Calculated properties

Within the study of doping limits (r²SCAN, against HSE06's band edges), LiCu3Ge2O6 [C2/m] is found to have a p-type doping limit above the valence-band top of -0.71 eV. Within r²SCAN, pyrite-type MgSe2 is found to have an electronic permittivity by r2SCAN of 6.42. Zn2Ni(BF4)2F6 [R-3] was studied in r²SCAN+rVV10, where its shear modulus equals 23 GPa and its Young's modulus equals 57 GPa. Within r²SCAN, molybdenum monoboride (MoB) [I4_1/amd] is found to have a density of 8.61 g/cm³, an energy above competing phases of -107 meV/atom, a cohesive energy of 6.42 eV/atom and a states at Fermi level of 0.31 per eV per atom. Experiment gives it a density of 8.77 g/cm³ (α, tetragonal, theoretical density). Within r²SCAN, LuScTi4Ni8Pd10 [P4mm] is found to have a bulk modulus of 185 GPa. A neutral O vacancy in cobalt(II) aluminate (CoAl2O4) [Fd-3m] (O-rich limit) was studied in r²SCAN+U+rVV10, where its formation energy equals 6.69 eV. Cs2Na2Bi2TeS3 [Pc] was studied in HSE, where its calculated least direct gap equals 2.12 eV. Within G0W0@r²SCAN (with r²SCAN's spin-orbit coupling added), La4Pd2ThTe8 [P2] is found to have a calculated least direct gap by G0W0 with spin-orbit coupling of 1.48 eV and a calculated excess of the least direct gap over the band gap by G0W0 with spin-orbit coupling of 0.00 eV.